{"formula": "In₂O₃ with an amorphous structure", "case": "In atom (bonded to 6 O at 2.04 to 2.39 Å), no defects, quench #1", "xc": "HSE06 on r²SCAN geometries", "remark": "such values missed their lab check, which had only other elements; a learned potential made the glass; the sign means little, as η is near 1", "quadrupole coupling C_Q of ¹¹⁵In [MHz]": 286}
{"formula": "amorphous InGaZnO_x (In/Ga/Zn molar ratio 2/1/2)", "case": "In atom (bonded to 5 O; 3.50 Å from the defect) at an O vacancy holding one H (charge -1; as H on metal; the missing O was bonded to 2 In, 1 Ga and 1 Zn; nearest metals Zn at 1.9 Å, In at 2.0 Å, In at 2.5 Å, Ga at 2.6 Å and Zn at 3.2 Å)", "xc": "HSE06 on r²SCAN geometries", "remark": "such values missed their lab check, which had only other elements; a learned potential made the glass; metals trap two of the electrons, and in HSE06 such forms are almost never as stable as charge +1", "quadrupole coupling C_Q of ¹¹⁵In [MHz]": 276}
{"formula": "amorphous indium-zinc oxide (5:1 In:Zn)", "case": "In atom (bonded to 5 O; to 6 O without the defect; 2.62 Å from the defect) at an O vacancy holding two H (charge 0; as two H on metals; the missing O was bonded to 4 In and 1 Zn; nearest metals Zn at 1.7 Å, In at 2.4 Å, In at 2.6 Å, In at 2.7 Å and In at 2.7 Å)", "xc": "LAK on r²SCAN geometries", "remark": "such values missed their lab check, which had only other elements; a learned potential made the glass", "quadrupole coupling C_Q of ¹¹⁵In [MHz]": -163}
{"formula": "amorphous indium-gallium oxide (3:1 In:Ga)", "case": "In atom (bonded to 6 O; 3.73 Å from the defect) at an O vacancy holding one H (charge -1; as H on metal; the missing O was bonded to 2 In and 2 Ga; nearest metals Ga at 2.0 Å, In at 2.2 Å, In at 2.4 Å, Ga at 2.5 Å and Ga at 3.3 Å)", "xc": "LAK on r²SCAN geometries", "remark": "such values missed their lab check, which had only other elements; a learned potential made the glass; it may ionize in a larger cell; metals trap two of the electrons, and in HSE06 such forms are almost never as stable as charge +1; includes a lasting rearrangement of the glass", "quadrupole coupling C_Q of ¹¹⁵In [MHz]": -97}
{"formula": "melt-quenched amorphous InGaZnO₄ (quench rate 270 K/ps)", "case": "In atom (bonded to 6 O at 2.15 to 2.35 Å), no defects, quench #5", "xc": "r²SCAN with semicore states", "remark": "such values missed their lab check, which had only other elements; a learned potential made the glass", "quadrupole coupling C_Q of ¹¹⁵In [MHz]": -163}
{"formula": "amorphous In-Ga-Zn oxide (In:Ga:Zn = 10:1:1)", "case": "In atom (bonded to 5 O at 2.04 to 2.38 Å), defect-free, quenched sample 4", "xc": "r2SCAN", "remark": "such values missed their lab check, which had only other elements; a learned potential made the glass", "quadrupole coupling C_Q of ¹¹⁵In [MHz]": -308, "field-gradient asymmetry η": 0.73}
{"formula": "amorphous indium-zinc oxide (1:2 In:Zn)", "case": "In atom (bonded to 6 O; 3.40 Å from the defect) at interstitial H (charge -1; as a hydroxyl; nearest metals Zn at 2.3 Å, Zn at 2.4 Å, Zn at 2.5 Å, In at 2.8 Å and Zn at 3.0 Å)", "xc": "LAK on r²SCAN geometries", "remark": "such values missed their lab check, which had only other elements; a learned potential made the glass; metals trap two of the electrons, and in HSE06 such forms are almost never as stable as charge +1", "quadrupole coupling C_Q of ¹¹⁵In [MHz]": 265}
{"formula": "amorphous In-Ga-Zn oxide (In:Ga:Zn = 4:1:1)", "case": "In atom (bonded to 6 O at 2.11 to 2.34 Å), defect-free, quenched sample 1", "xc": "r2SCAN", "remark": "such values missed their lab check, which had only other elements; a learned potential made the glass; the sign means little, as η is near 1", "quadrupole coupling C_Q of ¹¹⁵In [MHz]": 189, "field-gradient asymmetry η": 0.99}
{"formula": "amorphous InGaZnO_x (In/Ga/Zn molar ratio 1/1/2)", "case": "In atom (bonded to 5 O at 2.08 to 2.27 Å), no defects, quench #4", "xc": "r²SCAN with semicore states", "remark": "such values missed their lab check, which had only other elements; a learned potential made the glass", "quadrupole coupling C_Q of ¹¹⁵In [MHz]": -125}
{"formula": "amorphous indium-zinc oxide (1:1 In:Zn)", "case": "In atom (bonded to 6 O; 3.29 Å from the defect) at an O vacancy holding one H (charge +1; as H on metal; the missing O was bonded to 1 In and 3 Zn; nearest metals Zn at 1.7 Å, In at 2.2 Å, Zn at 2.4 Å, Zn at 2.5 Å and In at 3.3 Å)", "xc": "LAK on r²SCAN geometries", "remark": "such values missed their lab check, which had only other elements; a learned potential made the glass", "quadrupole coupling C_Q of ¹¹⁵In [MHz]": 209}
{"formula": "amorphous InGaZnO_x (In/Ga/Zn molar ratio 3/2/1)", "case": "In atom (with a share of the trapped electrons; neighbours O at 2.03, 2.22, 2.24 and 2.27 Å; nearest metal Ga at 2.69 Å; 1.77 Å from the defect) at an O vacancy (charge 0; the missing O was bonded to 3 In and 1 Ga; nearest metals Ga at 1.4 Å, In at 1.8 Å, In at 2.3 Å, In at 2.9 Å and Ga at 3.7 Å)", "xc": "LAK on r²SCAN geometries", "remark": "such values missed their lab check, which had only other elements; a learned potential made the glass; the structure isn't a minimum in HSE06; the sign means little, as η is near 1", "quadrupole coupling C_Q of ¹¹⁵In [MHz]": 172, "field-gradient asymmetry η": 0.93}
{"formula": "amorphous In-Ga-Zn oxide (In:Ga:Zn = 2:2:1)", "case": "In atom (bonded to 6 O; 3.39 Å from the defect) at interstitial H (charge -1; as H on metal; nearest metals In at 1.9 Å, In at 2.0 Å, Ga at 2.8 Å, Ga at 3.0 Å and In at 3.3 Å)", "xc": "LAK on r²SCAN geometries", "remark": "such values missed their lab check, which had only other elements; a learned potential made the glass; usually not the lowest form at this charge; the sign means little, as η is near 1", "quadrupole coupling C_Q of ¹¹⁵In [MHz]": 163}
{"formula": "amorphous InGaZnO_x (In/Ga/Zn molar ratio 1/1/4)", "case": "In atom (bonded to 5 O; 3.80 Å from the defect) at an O vacancy (charge +2; the missing O was bonded to 2 In and 2 Zn; nearest metals Zn at 2.4 Å, In at 2.4 Å, In at 2.4 Å, Zn at 2.9 Å and Zn at 3.4 Å)", "xc": "r2SCAN", "remark": "such values missed their lab check, which had only other elements; a learned potential made the glass", "quadrupole coupling C_Q of ¹¹⁵In [MHz]": -252, "field-gradient asymmetry η": 0.78}
{"formula": "amorphous InGaZnO_x (In/Ga/Zn molar ratio 5/1/3)", "case": "In atom (neighbours O at 2.03, 2.12, 2.25, 2.26 and 2.59 Å; H at 1.96 Å; nearest metal Ga at 2.95 Å; 1.96 Å from the defect) at an O vacancy holding two H (charge +2; as one H on metal and a hydroxyl; the missing O was bonded to 2 In and 1 Zn; nearest metals In at 2.0 Å, In at 2.1 Å, Zn at 2.3 Å, In at 3.2 Å and Zn at 3.3 Å)", "xc": "r2SCAN", "remark": "such values missed their lab check, which had only other elements; a learned potential made the glass", "quadrupole coupling C_Q of ¹¹⁵In [MHz]": -288, "field-gradient asymmetry η": 0.54}
{"formula": "amorphous InGaZnO_x (In/Ga/Zn molar ratio 1/3/2)", "case": "In atom (bonded to 6 O at 2.10 to 2.47 Å), no defects, quench #1", "xc": "r2SCAN", "remark": "such values missed their lab check, which had only other elements; a learned potential made the glass; the sign means little, as η is near 1", "quadrupole coupling C_Q of ¹¹⁵In [MHz]": 199, "field-gradient asymmetry η": 0.93}
{"formula": "amorphous InGaZnO_x (In/Ga/Zn molar ratio 3/1/1)", "case": "In atom (bonded to 5 O; 3.99 Å from the defect) at interstitial H (charge +1; as a hydroxyl; nearest metals Ga at 2.5 Å, Zn at 2.6 Å, In at 2.7 Å, In at 2.9 Å and In at 3.1 Å)", "xc": "LAK on r²SCAN geometries", "remark": "such values missed their lab check, which had only other elements; a learned potential made the glass", "quadrupole coupling C_Q of ¹¹⁵In [MHz]": 311}
{"formula": "amorphous InGaZnO_x (In/Ga/Zn molar ratio 4/2/3)", "case": "In atom (bonded to 4 O; 3.91 Å from the defect) at interstitial H (charge -1; as a hydroxyl; nearest metals Zn at 2.4 Å, Zn at 2.6 Å, Ga at 2.7 Å, In at 2.8 Å and In at 2.8 Å)", "xc": "HSE06 on r²SCAN geometries", "remark": "such values missed their lab check, which had only other elements; a learned potential made the glass; metals trap two of the electrons, and in HSE06 such forms are almost never as stable as charge +1", "quadrupole coupling C_Q of ¹¹⁵In [MHz]": -315}
{"formula": "amorphous InGaZnO_x (In/Ga/Zn molar ratio 2/1/3)", "case": "In atom (bonded to 6 O at 2.11 to 2.52 Å), no defects, quench #1", "xc": "HSE06 on r²SCAN geometries", "remark": "such values missed their lab check, which had only other elements; a learned potential made the glass; the sign means little, as η is near 1", "quadrupole coupling C_Q of ¹¹⁵In [MHz]": -194}
{"formula": "amorphous InGaZnO_x (In/Ga/Zn molar ratio 1/2/1)", "case": "In atom (bonded to 5 O; 3.67 Å from the defect) at an O vacancy (charge +2; the missing O was bonded to 1 Ga and 3 Zn; nearest metals Zn at 2.2 Å, Zn at 2.4 Å, Ga at 2.7 Å, Zn at 2.9 Å and In at 3.5 Å)", "xc": "HSE06 on r²SCAN geometries", "remark": "such values missed their lab check, which had only other elements; a learned potential made the glass", "quadrupole coupling C_Q of ¹¹⁵In [MHz]": -142}
{"formula": "amorphous indium-gallium oxide (2:1 In:Ga)", "case": "In atom (bonded to 6 O; 3.02 Å from the defect) at interstitial H (charge -1; as H on metal; nearest metals In at 1.8 Å, In at 2.2 Å, In at 2.5 Å, In at 3.0 Å and In at 3.2 Å)", "xc": "HSE06 on r²SCAN geometries", "remark": "such values missed their lab check, which had only other elements; a learned potential made the glass; usually not the lowest form at this charge; includes a lasting rearrangement of the glass", "quadrupole coupling C_Q of ¹¹⁵In [MHz]": 145}
{"formula": "amorphous indium-zinc oxide (2:1 In:Zn)", "case": "In atom (bonded to 6 O; to 5 O without the defect; 3.88 Å from the defect) at an O vacancy (charge +2; the missing O was bonded to 3 In and 1 Zn; nearest metals In at 2.1 Å, In at 2.2 Å, Zn at 2.3 Å, In at 2.7 Å and Zn at 3.2 Å)", "xc": "HSE06 on r²SCAN geometries", "remark": "such values missed their lab check, which had only other elements; a learned potential made the glass; includes a lasting rearrangement of the glass; the sign means little, as η is near 1", "quadrupole coupling C_Q of ¹¹⁵In [MHz]": -130}
{"formula": "amorphous indium-zinc oxide (1:5 In:Zn)", "case": "In atom (bonded to 5 O; 3.80 Å from the defect) at an O vacancy holding one H (charge +1; as H on metal; the missing O was bonded to 3 In; nearest metals In at 2.1 Å, In at 2.2 Å, In at 2.9 Å, In at 3.5 Å and Zn at 3.6 Å)", "xc": "LAK on r²SCAN geometries", "remark": "such values missed their lab check, which had only other elements; a learned potential made the glass", "quadrupole coupling C_Q of ¹¹⁵In [MHz]": -204}
{"formula": "amorphous In-Ga-Zn oxide (In:Ga:Zn = 3:1:2)", "case": "In atom (bonded to 6 O at 2.04 to 2.60 Å), defect-free, quenched sample 3", "xc": "r²SCAN with semicore states", "remark": "such values missed their lab check, which had only other elements; a learned potential made the glass", "quadrupole coupling C_Q of ¹¹⁵In [MHz]": 228}
{"formula": "amorphous indium-gallium oxide (1:1 In:Ga)", "case": "In atom (bonded to 5 O at 2.06 to 2.30 Å), no defects, quench #2", "xc": "r²SCAN with semicore states", "remark": "such values missed their lab check, which had only other elements; a learned potential made the glass", "quadrupole coupling C_Q of ¹¹⁵In [MHz]": -344}
{"formula": "amorphous InGaZnO_x (In/Ga/Zn molar ratio 2/1/1)", "case": "In atom (bonded to 5 O; 3.42 Å from the defect) at an O vacancy (charge +2; the missing O was bonded to 2 In and 1 Ga; nearest metals In at 2.2 Å, Ga at 2.9 Å, Zn at 3.2 Å, In at 3.4 Å and Ga at 3.8 Å)", "xc": "LAK on r²SCAN geometries", "remark": "such values missed their lab check, which had only other elements; a learned potential made the glass", "quadrupole coupling C_Q of ¹¹⁵In [MHz]": -383}
{"formula": "amorphous InGaZnO_x (In/Ga/Zn molar ratio 5/1/6)", "case": "In atom (bonded to 4 O and 1 H; to 5 O without the defect; 1.95 Å from the defect) at an O vacancy holding one H (charge +1; as H on metal; the missing O was bonded to 2 In and 2 Zn; nearest metals Zn at 2.2 Å, In at 2.2 Å, Zn at 2.6 Å, Zn at 2.6 Å and In at 2.7 Å)", "xc": "HSE06 on r²SCAN geometries", "remark": "such values missed their lab check, which had only other elements; a learned potential made the glass", "quadrupole coupling C_Q of ¹¹⁵In [MHz]": 290}